Computed values

GGA-PBEsol run on Ni₁₂Al₂BiSb in Fmm2 finished: density of states within about 0.4 eV of the Fermi energy = 0.805 states/eV per atom
r²SCAN+rVV10 run on HfNbN₂ in P-6m2, Ta substitutional on Nb (Ta(Nb)), 25% Ta substitution finished: density of states within about 0.4 eV of the Fermi energy = 0.352 states/eV per atom
r²SCAN run on Ru₃Pt in Pmm2, Zn substitutional on Pt (Zn(Pt)), 12.5% Zn substitution finished: density of states within about 0.4 eV of the Fermi energy = 1.019 states/eV per atom
GGA-PBE run on Zr₂CN in P4/mmm, S substitutional on N (S(N)), 1 out of 8 finished: density of states within about 0.4 eV of the Fermi energy = 0.252 states/eV per atom
DFT-LDA run on MoVS4 in P-6m2, neutral S vacancy (next to 3 V), 24-atom cell finished: density of states within about 0.4 eV of the Fermi energy = 0.241 states/eV per atom
vdW-DF run on WC-type tantalum monocarbide in P-6m2 finished: density of states within about 0.4 eV of the Fermi energy = 0.713 states/eV per atom
GGA-PBEsol run on HfZr₅N₆ in P-1, Sc substitutional on Zr (Sc(Zr)) (site 2 of 3), 1 out of 10 finished: density of states within about 0.4 eV of the Fermi energy = 0.302 states/eV per atom
rev-vdW-DF2 run on Si₃C in Imm2, neutral interstitial H (Hᵢ), 40-atom supercell finished: density of states within about 0.4 eV of the Fermi energy = 0.088 states/eV per atom
rVV10 run on Al₄Ga₂As₃I₃ in Cm finished: density of states within about 0.4 eV of the Fermi energy = 0.250 states/eV per atom
GGA-PBE run on Li₄RhH₄ in I4/m finished: density of states within about 0.4 eV of the Fermi energy = 0.140 states/eV per atom
GGA-PBEsol run on NbSSe, two-dimensional structure (remark: doubtful: the average over energy may be far from the value at the Fermi level itself, and can even change the other way) finished: density of states within about 0.4 eV of the Fermi energy = 0.688 states/eV per atom
DFT-LDA run on KBi2 in Fd-3m, neutral K-on-Bi antisite, 24-atom cell (remark: doubtful: the k-mesh, or the interpolation on it, may be too coarse) finished: density of states within about 0.4 eV of the Fermi energy = 0.294 states/eV per atom
GGA-PBE run on Zr₂CSe in R-3m, W substitutional on Zr (W(Zr)), 1 out of 14 finished: density of states within about 0.4 eV of the Fermi energy = 0.349 states/eV per atom
DFT-LDA run on Sn₂Si₆C₇Ge in P3m1, vanadium substitutional on Sn (site 1 of 2), 16.7% V substitution finished: density of states within about 0.4 eV of the Fermi energy = 0.156 states/eV per atom, spin polarization around the Fermi energy = 23.42 %, M_tot per cell = 1.214 μ_B, maximum site-projected spin moment = 0.999 μ_B
GGA-PBEsol run on MoSi₄C₅ in P3m1, N substitutional on C (N(C)) (site 5 of 5), 20% N substitution finished: density of states within about 0.4 eV of the Fermi energy = 0.300 states/eV per atom
r²SCAN+SOC run on HfTiN in Cmmm, neutral Ti-on-Hf antisite defect (Ti(Hf)), 24-atom supercell finished: density of states within about 0.4 eV of the Fermi energy = 0.447 states/eV per atom
GGA-PBEsol run on NiCu₂Al in F-43m, neutral missing Cu atom (v(Cu)) (next to 4 Cu and 4 Ni), 32-atom supercell finished: density of states within about 0.4 eV of the Fermi energy = 0.428 states/eV per atom
GGA-PBEsol run on Ge₂Sn in P-3m1 finished: density of states within about 0.4 eV of the Fermi energy = 0.172 states/eV per atom
GGA-PBE run on Be₃Cu in C2/m finished: density of states within about 0.4 eV of the Fermi energy = 0.158 states/eV per atom
GGA-PBE run on CsOs₂O₆ in I4₁/amd finished: density of states within about 0.4 eV of the Fermi energy = 0.590 states/eV per atom
GGA-PBEsol run on Ag₂In₃ in P-3m1 finished: density of states within about 0.4 eV of the Fermi energy = 0.357 states/eV per atom
GGA-PBEsol run on γ-ZrH in P42/mmc, neutral Zr vacancy, 32-atom cell finished: density of states within about 0.4 eV of the Fermi energy = 0.555 states/eV per atom
GGA-PBE run on Ni₆MoSi₆ in P6/mmm (remark: doubtful) finished: density of states within about 0.4 eV of the Fermi energy = 0.431 states/eV per atom
PBE+D3(BJ) run on TaMoSe₃Te in P3m1 (remark: doubtful) finished: density of states within about 0.4 eV of the Fermi energy = 0.463 states/eV per atom